First-principles data

rev-vdW-DF2 with spin-orbit coupling predicts that 3L MoS2/WS2/WS2 (bottom → top, AbA CaC AbA) (site order bottom to top, uppercase = anion, coherently strained layers) (remark: not checked against measurements) has a wavefunction weight on layer 2 from the bottom at the conduction band edge Ec of 46 % and a wavefunction weight on layer 3 from the bottom at the conduction band edge Ec of 14 %.